DFT results

[DFT-r2SCAN] monoclinic SnIn3Ir2Sr2 (space group Cm, No. 8): absorption cross section per unit volume of a small sphere in water from 400 to 700 nm = 21 μm²/μm³, absorption cross section per unit volume of a small sphere in water from 700 to 1350 nm = 6.4 μm²/μm³